DFT results

tetragonal ScAlN₂(110) (P4/mmm), 19.3 Å film
functional: r²SCAN
mean distance to the closest neighbouring atom: 2.108 Å
z_max − z_min of the slab's atomic positions: 17.33 Å
smallest interatomic separation: 1.973 Å

trigonal PdAuSn₂(112̄0) (P3̄m1), 4.2 Å film
functional: GGA-PBEsol
density of states N(E) averaged over approximately EF ± 0.2 eV: 0.379 states/eV per atom

rhombohedral MgZnO₂ (R3̄m), neutral oxygen vacancy (V_{O}), 52-atom cell, from the pure elements
functional: LDA
remark: doubtful: it includes the strain energy of another functional's geometry
energy of formation: 5.59 eV

aluminum, slab cut parallel to the (111) plane, about 12 Å thick, with Cu for the outermost Al
functional: LDA
vacuum work function: 4.99 eV